Simulation summary

Sc5ZrN6 (scandium zirconium nitride) (#12); DFT (PBEsol); Debye temperature ΘD from the average sound velocity 866.5 K
MoRh2Cu (I4/mmm); DFT (PBEsol); Debye temperature ΘD from the average sound velocity 437.1 K
MnIrSi2 (C2/m); hybrid DFT (HSE06); Debye temperature ΘD from the average sound velocity 417.3 K
CaY2Cu (P4/mmm); DFT (PBEsol); Debye temperature ΘD from the average sound velocity 238.0 K
Ag3AlGa2S6 (P31m); DFT (r2SCAN); Debye temperature ΘD from the average sound velocity 287.4 K
HfZr2MoC4 (C2/m); DFT (PBEsol); Debye temperature ΘD from the average sound velocity 671.2 K
SrTaNO2 (#108); DFT (PBEsol); Debye temperature ΘD from the average sound velocity 506.6 K
Hf3ZrCo2 (Pmc21); DFT (PBEsol); Debye temperature ΘD from the average sound velocity 249.2 K
Hf2TaMoSi2 (hafnium tantalum molybdenum silicide) (#26); DFT (PBEsol); Debye temperature ΘD from the average sound velocity 412.6 K
Y2SnC (R-3m); DFT (PBEsol); Debye temperature ΘD from the average sound velocity 348.4 K
Na2LaSbTe3S (Pm); PET-OMAD-S (machine-learned potential); Debye temperature ΘD from the average sound velocity 174.0 K
Ca4MgTe4S (#71); SevenNet-0 (machine-learned potential); Debye temperature ΘD from the average sound velocity 243.0 K
Sr2In3GaO8 (strontium indium gallium oxide) (#166); DFT (r2SCAN); Debye temperature ΘD from the average sound velocity 319.2 K
Cd3Zn2S3Te2 (#8); DFT (PBEsol); Debye temperature ΘD from the average sound velocity 221.1 K
IrNiGe2 (iridium nickel germanide) (#26); DFT (PBEsol); Debye temperature ΘD from the average sound velocity 352.5 K
BeHg2S3 (beryllium mercury sulfide) (#36); PET-OMat-S (machine-learned potential); Debye temperature ΘD from the average sound velocity 235.0 K
Tl3In2I5 (thallium indium iodide) (#12); DFT (PBEsol); Debye temperature ΘD from the average sound velocity 106.5 K
V4Co3Os intermetallic (#229); DFT (PBEsol); Debye temperature ΘD from the average sound velocity 427.1 K; frequency of the highest optical mode at Γ in the computed cell 311.9 cm⁻¹
BaSrBiAt (R3m); DFT (PBEsol); Debye temperature ΘD from the average sound velocity 131.7 K
BaSrAg8Zn2 intermetallic (#187); DFT (r2SCAN); Debye temperature ΘD from the average sound velocity 207.9 K
Ni2CuAl intermetallic (#139); DFT (PBEsol); Debye temperature ΘD from the average sound velocity 478.4 K
CsNa4LiBi2 intermetallic (#156); DFT (PBEsol); Debye temperature ΘD from the average sound velocity 126.5 K
Pt8PdAl2 intermetallic (#12); DFT (PBEsol); Debye temperature ΘD from the average sound velocity 283.8 K
ScCuSeS (#8); hybrid DFT (HSE06); Debye temperature ΘD from the average sound velocity 333.2 K
In3Al4P2As5 (#8); MACE-MPA-0 (machine-learned potential); Debye temperature ΘD from the average sound velocity 299.2 K
RhGeO4 (Cmmm); DFT (PBEsol); Debye temperature ΘD from the average sound velocity 626.7 K
Sn2Si3C2Ge3 (#119); DFT (PBEsol); Debye temperature ΘD from the average sound velocity 348.5 K
TiTaNi2Si2 (titanium tantalum nickel silicide) (#38); DFT (PBEsol); Debye temperature ΘD from the average sound velocity 362.1 K
Gd2Bi2S3O3 (Cm); MACE-MPA-0 (machine-learned potential); Debye temperature ΘD from the average sound velocity 181.1 K
In3GaAl4Sb8 (indium gallium aluminum antimonide) (#6); MACE-MPA-0 (machine-learned potential); Debye temperature ΘD from the average sound velocity 219.1 K
Ca2MnO3 (calcium manganese oxide) (#71); DFT (r2SCAN); Debye temperature ΘD from the average sound velocity 600.1 K
Ba4Sr2AlGaO2 (#139); vdW-DF3-opt1; Debye temperature ΘD from the average sound velocity 233.0 K